Simulation summary

crystal, space group, case, observed, method, remark, result
HfSnS4, P3m1, "La dopant on a Hf site (LaHf) (site 1 of 2), 1 of 6 replaced", -, r²SCAN+D3(BJ), doubtful, calculated maximum gap around the Fermi energy 0.648 eV
BaScAuSe3, Cmcm, "La dopant on a Ba site (LaBa), 1 of 6 replaced", -, DFT (PBEsol), -, calculated maximum gap around the Fermi energy 0.685 eV; calculated E_gap (HOMO-LUMO) 0.000 eV
CaIn2Te4, Cccm, -, -, HSE06 hybrid DFT, -, calculated maximum gap around the Fermi energy 1.535 eV; calculated E_gap (HOMO-LUMO) 1.535 eV
RbKCa2Sb2, P4mm, -, -, HSE06 hybrid DFT, -, calculated maximum gap around the Fermi energy 2.119 eV; calculated E_gap (HOMO-LUMO) 2.119 eV
CdZn7S7Se, P3m1, -, -, DD-RSH-CAM, -, calculated maximum gap around the Fermi energy 2.305 eV; calculated E_gap (HOMO-LUMO) 2.305 eV
LiMnO4 (lithium permanganate), Cmcm, -, -, DD-PBE0, -, calculated maximum gap around the Fermi energy 4.051 eV; calculated E_gap (HOMO-LUMO) 4.051 eV
Ca4LaB3O10, Cm, "S substituting for O (site 2 of 6), 1 in 20", -, DFT-LDA, -, calculated maximum gap around the Fermi energy 3.935 eV; calculated E_gap (HOMO-LUMO) 3.935 eV
Mg3Cd3Zn2O8, Amm2, "neutral O vacancy (VO) (next to 2 Mg and 4 Zn), supercell size: 32 atoms", -, r2SCAN meta-GGA, -, calculated maximum gap around the Fermi energy 0.226 eV; calculated E_gap (HOMO-LUMO) 0.226 eV
SiTe2 (silicon ditelluride), -, "neutral Si vacancy (VSi) in a sheet, supercell size: 24 atoms", -, HSE12, -, calculated maximum gap around the Fermi energy 2.178 eV; calculated E_gap (HOMO-LUMO) 2.178 eV
Tl5Br3I2, C2/m, "neutral Br vacancy (VBr) (6-fold site), supercell size: 30 atoms", -, PBEsol0, -, calculated maximum gap around the Fermi energy 1.965 eV; total spin magnetic moment of the cell 1 μ_B; largest on-site spin moment 0.035 μ_B
InAl3B2P6, P1, -, -, r2SCAN meta-GGA, -, calculated maximum gap around the Fermi energy 0.811 eV; calculated E_gap (HOMO-LUMO) 0.811 eV
MgCd3Se2Te2, Cmm2, "Sb dopant on a Cd site (SbCd) (site 1 of 2), 1 of 12 replaced", -, HSE06 hybrid DFT, -, calculated maximum gap around the Fermi energy 0.931 eV; calculated E_gap (HOMO-LUMO) 0.707 eV; total spin magnetic moment of the cell 1 μ_B; largest on-site spin moment 0.342 μ_B
InGa6P4As3, Cm, "neutral As vacancy (VAs) (site 3 of 3), supercell size: 42 atoms", -, N12, doubtful, calculated maximum gap around the Fermi energy 0.320 eV
CdZn2S3, Imm2, -, -, vdW-DF-cx, -, calculated maximum gap around the Fermi energy 1.551 eV; calculated E_gap (HOMO-LUMO) 1.551 eV
SrCu2B2O6, I4/mcm, "Fe substituting for Cu, 1 in 8", -, HSE06 hybrid DFT, not the ground state; doubtful, calculated maximum gap around the Fermi energy 2.443 eV; calculated E_gap (HOMO-LUMO) 2.443 eV; total spin magnetic moment of the cell 6.998 μ_B; largest on-site spin moment 1.951 μ_B
SiO2 (silicon dioxide), Pnnm, "Al dopant on a Si site (AlSi), 1 of 16 replaced", undoped SiO2 (amorphous): band gap 9.1 eV, PBE0, -, calculated maximum gap around the Fermi energy 5.356 eV; calculated E_gap (HOMO-LUMO) 2.562 eV; total spin magnetic moment of the cell 1 μ_B; largest on-site spin moment 0.405 μ_B